PBEsol gives substitutional Al_Hf in the a-HfO$_{2}$-based stack between TaN(001) electrodes, O excess 4.8 nm⁻² (site coordinated to 1 N and 6 O, 2.7 Å from the electrode's surface plane at interface 1, 8.0×10¹³ cm⁻²) (remark: one site in one model; includes a wider rearrangement of the stack; not checked against measurements) an E$_{f}$ at the electrode Fermi level, relative to fcc Al and hcp Hf of 2.34 eV.
LAK predicts that H on O's site in a stack of monoclinic HfO2(010) between TiN(001) electrodes (1.8 Å from the electrode's outer plane at interface 1, at a site bonded to 3 Hf + 1 Ti, 9.4×10¹³ per cm²) (remark: one site in one model; not checked against measurements) has a defect formation energy at the electrode Fermi level, referenced to H$_{2}$ and O$_{2}$ molecules of 5.03 eV.
LAK predicts that hydrogen on oxygen's site in a stack of monoclinic ZrO$_{2}$(010) sandwiched between TiN(001) electrodes (site coordinated to 1 Ti and 2 Zr, 1.8 Å from the electrode's surface plane at interface 1, 9.2×10¹³ cm⁻²) (remark: one site in one model; not checked against measurements) has a defect formation energy at the electrode Fermi level, referenced to H$_{2}$ and O$_{2}$ molecules of 5.07 eV.
r2SCAN predicts that oxygen vacancy in Ru(0001)/a-HfO$_{2}$/Ru(0001) stack (3-fold Hf-coordinated site in a-HfO$_{2}$, 9.3 Å from the electrode's outermost plane at interface 1, 10.5×10¹³ cm⁻²) (remark: one site in one model; includes a wider rearrangement of the stack; a lone defect's would differ; not checked against measurements) has an E$_{form}$ (E$_{F}$ = electrode Fermi level, μ referenced to molecular O$_{2}$) of 3.57 eV, a gettering energy of this site's O into interior interstitial sites of the electrode (negative = favorable) of 4.49 eV and an interface segregation energy of O from this site, nearer interface (negative if favourable) of -0.08 eV.
PBEsol predicts that O_i in a supercell of m-HfO$_{2}$(001) between TaC(001) electrode slabs (2.6 Å from the outermost atomic plane of the electrode at interface 1, 7.5×10¹³ cm⁻²) (remark: one site in one model; the defect moves or rebonds away from this site; includes a wider rearrangement of the stack; not checked against measurements) has an E$_{form}$ (E$_{F}$ = electrode Fermi level, μ referenced to molecular O$_{2}$) of -3.64 eV.
r2SCAN gives substitutional Al on the Hf site in the TiN(111)/orthorhombic Hf$_{0.5}$Zr$_{0.5}$O$_{2}$/TiN(111) stack with 5.6 extra O atoms per nm² (in orthorhombic Hf$_{0.5}$Zr$_{0.5}$O$_{2}$, 3.1 Å from the outermost electrode plane at interface 1, site coordinated by 7 O, areal density 6.3×10¹³ cm⁻²) (remark: one site in one model; not checked against measurements) an E$_{f}$ at the electrode Fermi level, relative to fcc Al and hcp Hf of 0.89 eV.
HSE06 gives interstitial H in a stack of amorphous Ta2O5 between TiN(001) electrodes (1.1 Å from the electrode's outer plane at interface 1, 8.6×10¹³ per cm²) (remark: one site in one model; not checked against measurements) an E$_{form}$ (E$_{F}$ = electrode Fermi level, μ referenced to molecular H$_{2}$) of 0.45 eV.
HSE06 gives an O vacancy in a stack of orthorhombic Hf0.5Zr0.5O2 between W(001) electrodes with 6.0 more O per nm² (host: orthorhombic Hf$_{0.5}$Zr$_{0.5}$O$_{2}$, site coordination: 1 Hf + 2 Zr, distance from electrode surface plane: 7.1 Å at interface 1, density: 7.5×10¹³ cm⁻²) (remark: one site in one model; only metastable here; not checked against measurements) an E$_{form}$ (E$_{F}$ = electrode Fermi level, μ referenced to molecular O$_{2}$) of 6.03 eV, a gettering energy of this site's O into interior interstitial sites of the electrode (negative = favorable) of 6.32 eV and an interface segregation energy of O from this site, nearer interface (negative if favourable) of 2.16 eV.
LAK gives oxygen vacancy defect in an amorphous Al$_{2}$O$_{3}$ capacitor with top and bottom TiN(001) electrodes and 5.2 more oxygen atoms per nm² (3-fold Al-coordinated site in a-Al$_{2}$O$_{3}$, 5.9 Å from the electrode's outermost plane at interface 2, 8.6×10¹³ cm⁻²) (remark: one site in one model; includes a wider rearrangement of the stack; a lone defect's would differ; not checked against measurements) an E$_{form}$ (E$_{F}$ = electrode Fermi level, μ referenced to molecular O$_{2}$) of 5.73 eV, a gettering energy of this site's O into interior interstitial sites of the electrode (negative = favorable) of 7.43 eV and an energy cost of moving oxygen from this site into an existing nitrogen vacancy in the electrode (negative when favourable) of 0.99 eV.
PBEsol predicts that F on O's site in a stack of amorphous SiO2 between W(110) electrodes with 1.8 more O per nm² (3.0 Å from the electrode's outer plane at interface 1, at a site bonded to 1 Si + 2 W, 8.8×10¹³ per cm²) (remark: one site in one model; the defect moves or rebonds away from this site; includes a wider rearrangement of the stack; not checked against measurements) has a defect formation energy at the electrode Fermi level, referenced to F$_{2}$ and O$_{2}$ molecules of -0.65 eV.
HSE06 gives N on O's site in a stack of amorphous HfO2 and amorphous SiO2 between TiN(001) electrodes with 1.7 more O per nm² (interface 2 (electrode/a-SiO$_{2}$), 2.1 Å from the electrode's outer plane, site bound to 1 Si + 1 Ti, 8.6×10¹³ /cm²) (remark: one site in one model; not checked against measurements) a defect formation energy at the electrode Fermi level, referenced to N$_{2}$ and O$_{2}$ molecules of 3.79 eV.
r2SCAN gives Cl_i in a stack of amorphous SiO$_{2}$ between Ru(0001) electrodes at 1.1 excess O per square nanometre (1.9 Å from the outermost atomic plane of the electrode at interface 1, 10.5×10¹³ cm⁻²) (remark: one site in one model; not checked against measurements) an E$_{form}$ (E$_{F}$ = electrode Fermi level, μ referenced to molecular Cl$_{2}$) of -2.76 eV.
PBEsol gives interstitial N in a stack of monoclinic HfO2(010) between Mo(110) electrodes with 5.6 more O per nm² (1.2 Å from the electrode's outer plane at interface 1, 9.4×10¹³ per cm²) (remark: one site in one model; includes another atom's leaving its site; not checked against measurements) an E$_{form}$ (E$_{F}$ = electrode Fermi level, μ referenced to molecular N$_{2}$) of -1.98 eV.
PBEsol predicts that Al on Si's site in a stack of amorphous SiO2 between TiN(001) electrodes with 1.7 more O per nm² (2.1 Å from the electrode's outer plane at interface 1, at a site bonded to 1 N + 3 O, 8.6×10¹³ per cm²) (remark: one site in one model; not checked against measurements) has a formation energy at the electrode's Fermi level (against fcc Al and Si) of -1.10 eV.
HSE06 predicts that interstitial H in a stack of monoclinic HfO2(010) between W(110) electrodes with 5.6 more O per nm² (in m-HfO$_{2}$, 10.4 Å from the electrode surface plane at interface 1, areal density 9.4×10¹³ cm⁻²) (remark: one site in one model; only one void was searched; not checked against measurements) has an E$_{form}$ (E$_{F}$ = electrode Fermi level, μ referenced to molecular H$_{2}$) of 1.40 eV.
r2SCAN gives interstitial O in a stack of amorphous Al2O3 between Pt(111) electrodes (1.2 Å from the electrode's outer plane at interface 1, 9.9×10¹³ per cm²) (remark: one site in one model; not checked against measurements) an E$_{form}$ (E$_{F}$ = electrode Fermi level, μ referenced to molecular O$_{2}$) of -0.99 eV.